First-principles data

According to DFT (PBEsol), Co-site Mn in CoAuS<sub>2</sub> [R-3m, rhombohedral] (1 out of 7) (remark: doubtful: the moment doesn't fit the electron count, so bands are partly filled on this k-mesh) has a calculated energy gap between occupied and unoccupied states of 0.000 eV.